First-principles data

r2SCAN meta-GGA gives tetragonal ZnPdFe2Mn2 (No. 129) a largest local moment of 3.86 μB, a magnetization of 0.00 T, a magnitude of the spin polarisation P at the Fermi energy of 0.0 % and an energy gain of the FM state over the most stable alternative spin configuration of -140 meV per magnetic atom.
r2SCAN meta-GGA gives Th3Pt3Sb4 (I-43d) a volume per atom of 24.5 Å^3/atom.
GGA-PBE predicts that cubic SnZrF6 (No. 225) has a net spin moment of 0.00 μB per atom.
HSE06 hybrid DFT predicts that monoclinic CaSbS2Br (No. 12) has a computed min. direct gap of 2.46 eV.
r2SCAN+U+rVV10 gives orthorhombic W2HI2Br3 (No. 40) a volume per atom of 30.6 Å^3/atom.
r2SCAN meta-GGA gives orthorhombic MnCu3O4 (No. 58) an enthalpy of formation of -1.16 eV/atom.
GGA-PBE predicts that hexagonal ordered W0.75Mo0.25C (No. 187) has a computed band gap Eg of 0.00 eV.
Experiment gives V2O5 (Pmmn) a formation enthalpy of -373 kcal/mol (298 K). r2SCAN+rVV10 predicts that orthorhombic V2O5 (No. 63) has an enthalpy of formation of -2.43 eV/atom.